Computed values

MgAlGaO4 in #74 / GGA-PBEsol / lowest optical phonon at the zone centre (negative if imaginary): 203.3 cm⁻¹ / mean lattice thermal conductivity at 300 K: 36.80 W/(m K) / mean lattice thermal conductivity at 300 K with a single isotope of each element: 37.56 W/(m K)
Mg3CdO4 in #47, ε_[100] = +1.5%, uniaxial / r2SCAN meta-GGA / lowest optical phonon at the zone centre (negative if imaginary): 114.3 cm⁻¹ / mean electronic relative permittivity: 3.583 / long-wavelength refractive index (mean over directions): 1.893
Ta3Pd in #223 / MACE-MPA-0 (machine-learned potential) / lowest optical phonon at the zone centre (negative if imaginary): 79.26 cm⁻¹
Ti3AlB4 in Pmmm / PET-OMAD-S (machine-learned potential) / lowest optical phonon at the zone centre (negative if imaginary): 209.3 cm⁻¹
Ir2Cu in #139 / GGA-PBEsol / lowest optical phonon at the zone centre (negative if imaginary): 144.4 cm⁻¹ / resistivity from phonons at 300 K (in the basal plane): 12.37 μΩ cm / resistivity from phonons at 300 K (along c): 10.67 μΩ cm / electron-phonon coupling constant λ: 0.364 / electrons' mean free path at 300 K: 6.955 nm
Ba2Lu2O5 in #123, at 12 gigapascals / GGA-PBEsol / lowest optical phonon at the zone centre (negative if imaginary): 62.55 cm⁻¹ / mean electronic relative permittivity: 4.676 / long-wavelength refractive index (mean over directions): 2.162 / birefringence (extraordinary less ordinary index): 0.057
Ta2Co in #140, under biaxial strain of -3% in the (001) plane / HSE06 hybrid DFT / lowest optical phonon at the zone centre (negative if imaginary): 109.5 cm⁻¹
VNi in #11, ε_[010] = +1.6%, uniaxial / HSE12s / lowest optical phonon at the zone centre (negative if imaginary): 16.72 cm⁻¹
InGa2AlP4 in #111 / GGA-PBEsol / lowest optical phonon at the zone centre (negative if imaginary): 78.23 cm⁻¹ / mean lattice thermal conductivity at 300 K: 40.65 W/(m K) / lattice thermal conductivity across the c axis at 300 K: 39.71 W/(m K) / lattice thermal conductivity along the c axis at 300 K: 42.55 W/(m K) / mean lattice thermal conductivity at 300 K with a single isotope of each element: 41.47 W/(m K)
Fr2PdH6 in #225, at 3 gigapascals / PBEsol+D3(BJ) / lowest optical phonon at the zone centre (negative if imaginary): 58.55 cm⁻¹ / mean electronic relative permittivity: 3.519 / long-wavelength refractive index (mean over directions): 1.876 / birefringence (extraordinary less ordinary index): 0.000
CaO2 in Pa-3 / SevenNet-0 (machine-learned potential) / lowest optical phonon at the zone centre (negative if imaginary): 103.1 cm⁻¹
ε-Hf3N2 / GGA-PBEsol / lowest optical phonon at the zone centre (negative if imaginary): 91.88 cm⁻¹
β-BeO, under biaxial strain of +4.5% in the (110) plane / AM05 / lowest optical phonon at the zone centre (negative if imaginary): 195.4 cm⁻¹ / mean electronic relative permittivity: 3.065 / long-wavelength refractive index (mean over directions): 1.751; vs experiment: unstrained BeO (P63mc): electronic permittivity 3 (optical dielectric constant); unstrained BeO (hexagonal, P63mc): refractive index 1.719 (293 K)
CuSiO3 in #51, +1% biaxial (001) strain at constant perpendicular cell length / r2SCAN+D3(BJ) (remark: not the ground state) / lowest optical phonon at the zone centre (negative if imaginary): 38.37 cm⁻¹
LiBaP in #129 / SevenNet-l3i5 (machine-learned potential) / lowest optical phonon at the zone centre (negative if imaginary): 67.49 cm⁻¹
Cs2NaInBr4 in #10 / HSE06 hybrid DFT / lowest optical phonon at the zone centre (negative if imaginary): 19.87 cm⁻¹